Calculations on V_O + H near the interface of o-Hf0.5Zr0.5O2(100) on amorphous SiO2 (in the amorphous SiO2, 1.9 Å away from interface 1) with TASK (remark: one site in one model; a metastable level in HSE06; the passivant doesn't stay bonded at the defect; the same calculation in HSE06 missed its lab check) yield an ε(+1/0) − E_VBM (orthorhombic Hf0.5Zr0.5O2) of 5.15 eV.